Simulation summary

Within DFT (r2SCAN), AgCu$_2$PtSc$_4$ in No. 166 is found to have a DOS at E$_F$ with SOC of 0.62 per eV per atom.